formula  space group  system  functional  calculated smallest valence-to-conduction band gap at the same k-point [eV]
NaScAg2Cl6  R3  +0.75% biaxial strain in the (0001) plane  DD-RSH-CAM  6.309